a-InGaZnO4 model prepared by cooling at 3 K/ps, O atom (of a hydroxyl; neighbours Ga at 1.94 Å (which has 4 O), In at 2.29 Å (5 O), In at 2.59 Å (6 O); H at 0.976 Å; 0.98 Å from the defect) at an O vacancy holding two H (charge +2; as one H on metal and a hydroxyl; the missing O was bonded to 2 In, 1 Ga and 1 Zn; nearest metals Ga at 1.9 Å, Zn at 2.1 Å, In at 2.3 Å, In at 2.5 Å and Zn at 3.3 Å) by DFT-r2SCAN (remark: such values missed their lab check; a learned potential made the glass; the sign means little, as η is near 1) → oxygen-17 quadrupolar coupling C_Q -5.63 MHz, EFG tensor asymmetry 0.88